Simulation summary

rock-salt yttrium monoarsenide (Fm3̄m, No. 225), (001) in-plane biaxial strain of -4.5% / PBE / near-Fermi-level density of states (DOS, window half-width ≈ 0.2 eV): 0.119 states/eV per atom / Drude plasma energy ħω_p averaged over directions: 2.865 eV / unscreened plasma frequency along c: 2.734 eV / ρ0λ averaged over transport directions: 46.63 10⁻¹⁶ Ω m² / (ρλ)_ab: 44.37 10⁻¹⁶ Ω m² / ρλ figure of merit for c-axis transport: 51.92 10⁻¹⁶ Ω m²
WTaAl2 (P4/mmm), on the lattice of TiTaAl2 / PBEsol+SOC / near-Fermi-level density of states (DOS, window half-width ≈ 0.2 eV): 0.654 states/eV per atom / mean Fermi speed: 4.385 10⁵ m/s
AlB2-type scandium diboride, (101̄0) in-plane biaxial strain of +0.8% / r2SCAN / near-Fermi-level density of states (DOS, window half-width ≈ 0.2 eV): 0.285 states/eV per atom / mean Fermi speed: 6.262 10⁵ m/s / Drude plasma energy ħω_p averaged over directions: 5.522 eV / ρ0λ averaged over transport directions: 10.71 10⁻¹⁶ Ω m² / strain energy per atom: 2.010 meV/atom / average in-plane stress (tensile positive): 3.948 GPa
B2 AgSc / LDA / near-Fermi-level density of states (DOS, window half-width ≈ 0.2 eV): 0.858 states/eV per atom / mean Fermi speed: 4.331 10⁵ m/s